Calculated properties

Q: What does LAK + Landauer transport give for tungsten at a coherent Σ3 (111)[1-10] twin boundary in face-centered cubic rhodium (on Rh sites, solute coverage 5.33 atoms/nm²) (remark: the same calculation in r2SCAN missed its lab check on pure metals' clean boundaries; may not be converged)?
A: The change in specific resistance relative to the clean grain boundary is 0.278 fΩ m², the specific resistance (resistance × area) is 0.345 fΩ m², the 1 − T̄ (T̄ = mean electron transmission probability) is 43.5 % and the Landauer conductance per unit cross-sectional area is 1.260 ×10¹⁵ S/m².

Q: What does DFT-r2SCAN give for an In atom (bonded to 5 O; 3.96 Å from the defect) at an O vacancy (charge +2; the missing O was bonded to 1 In and 2 Ga; nearest metals Ga at 1.7 Å, In at 2.4 Å, Ga at 2.9 Å, Ga at 3.0 Å and In at 3.4 Å) in amorphous indium gallium zinc oxide with an atomic ratio of In:Ga:Zn = 3:2:1 (remark: such values missed their lab check, which had only other elements; a learned potential made the glass; includes a lasting rearrangement of the glass)?
A: The ¹¹⁵In nuclear quadrupole coupling constant (C_Q) is -186 MHz and the η (EFG) is 0.68.

Q: What does ωB97M-V/SMD//B3LYP-D4 with 12 explicit outer waters give for the aqueous half-reaction [Ir(NH3)2(H2O)4]⁴⁺ + e⁻ ⇌ [Ir(NH3)2(H2O)4]³⁺ (remark: the method's mean absolute error on like measurements is 0.19 V; a species often fell apart among outer waters)?
A: The E⁰ vs. standard hydrogen electrode is 2.14 V.

Task: estimate the binary-encounter-Bethe (BEB) theory on G0W0 levels//ωB97X-D3(BJ) result for gaseous BCl3(AsH3) (name: (arsine)trichloroboron) (remark: not checked against measurements).
Answer: total electron-impact ionization cross section at 12 eV 0.552 Å², total electron-impact ionization cross section at 15 eV 2.81 Å², total electron-impact ionization cross section at 20 eV 7.24 Å², total electron-impact ionization cross section at 30 eV 13.0 Å², total electron-impact ionization cross section at 50 eV 17.2 Å² and total electron-impact ionization cross section at 70 eV 17.6 Å²

Task: estimate the rev-vdW-DF2 result for the band of the Si-O stretch of O bonded to Hf and Si (mixed with the Hf-O stretch of O bonded to Hf and Si; one mode per cell) at the reacting site before the step Hf-O-H* + InMe3 → Hf-O-InMe2* + CH4 (earlier: HfCl4 binds at O-H and loses Cl as HCl, then H2O replaces the grafted group's Cl with OH, releasing HCl (three times)) on Q³ α-cristobalite SiO₂(101) surface (4.9 SiOH nm⁻²) (computational cell 1.6 nm² in area) (remark: such values missed their lab check in r2SCAN+rVV10).
Answer: harmonic vibrational wavenumber ν̃ 1020 cm^-1

Q: What does DFT-r2SCAN give for the complex formed by a gallium atom occupying a silicon lattice site and a chlorine atom occupying a carbon lattice site in 4H-silicon carbide (4H structure, net charge +2, at the C position with 4 Si atoms 1.89 Å away and the Si position with 4 C atoms 1.89 to 1.90 Å away) (remark: such values missed their lab check)?
A: The initial-state C 1s BE shift vs. the perfect crystal (avg. of 3 atoms, 4.1 Å from defect center) is 1.00 eV.

Q: What does r2SCAN+rVV10 give for a Si atom (bonded to 3 O and C, and to O of the surface) of intact adsorbed Si(nPr)(OMe)3 on OH-terminated m-ZrO₂(-111) (4.5 bridging OH nm⁻²) (adsorbed at a surface density of 0.75 × 10¹⁴ per cm²) (remark: a bond of the surface opens)?
A: The d_min(Si–O) is 1.71 Å, the d_max(Si–O) is 1.83 Å, the interatomic distance between bonded Si and C atoms is 1.90 Å, the distance from adsorbate Si to the bonded surface O atom is 1.73 Å and the height h above the top non-H atom of the adsorbate-free slab is 0.9 Å.

Q: What does DFT-r2SCAN give for Sc-doped InGaZnO₄ (R3m, 11.1% of Ga sites substituted, 1.4×10²¹ cm⁻³) (crystal with separate Ga and Zn layers, periodically repeated neutral dopants, lattice parameters fixed at the undoped r2SCAN values) (remark: not checked against measurements)?
A: The average linear lattice strain if the cell were allowed to relax is 0.283 %, the stress-free strain along c is 0.324 %, the fractional change in lattice spacing normal to c if the supercell were relaxed is 0.263 %, the (Δa/a)/N_dopant is 2.08 Å3 and the theoretical ΔEg from dopant-induced strain only is -0.034 eV.

Task: estimate the HSE06 ΔSCF on r2SCAN+rVV10 geometries result for an F atom (in CF2; bonded to C; one of 2 alike) of reacted CF4 (split into CF2 (on N) and 2 × F (on Si)) on bare (0001) face of beta-Si₃N₄ (adsorbed at a surface density of 0.67 × 10¹⁴ per cm²) (remark: its lab check passed, but had no case like this; the surface is metastable, as it has a lower form; other products may be lower).
Answer: F 1s core ionization energy (relative to the vacuum level of the surface with no adsorbate, calibrated using one experimental peak) 693.60 eV

Q: What does harmonic transition-state theory on rev-vdW-DF2 give for the elementary step CH₃OH* → CH₃* + OH* over Mo(110) in the presence of 7.1 preadsorbed CO species per nm² (slab area 1.12 × 10⁻¹⁴ cm² per cell) (remark: this method missed its lab check on clean surfaces' barriers; a lower path, on which other bonds change too, may exist)?
A: The lg(k_fwd/s⁻¹) at 200 °C is 1.6, the lg(k_fwd/s⁻¹) at 300 °C is 3.8, the lg(k_fwd/s⁻¹) at 400 °C is 5.3 and the log10 of the backward rate constant in site⁻¹ s⁻¹ at 300 °C and unit coverages is -8.8.

Task: estimate the DFT-r2SCAN result for a chlorine atom occupying a nitrogen lattice site in c-boron nitride (uncharged).
Answer: on-site IFC of Cl (softest axis) 25.0 eV/Å², on-site IFC of Cl (intermediate axis) 29.6 eV/Å² and maximum principal value of the onsite force-constant tensor Φii of the chlorine atom 30.7 eV/Å²

Q: What does HSE06-D3(BJ)//r2SCAN+rVV10 give for the reaction In* + 3 F* + 2 N2H4(g) → In vacancy + InF3(N2H4)2(g) at a top In atom (originally bonded to 3 O and 3 F) on fluorinated bixbyite In2O3(111), with 3.4 F per nm² (1.78 nm² cell) (remark: not checked against measurements)?
A: The ΔE_overall per atom removed is 3.43 eV.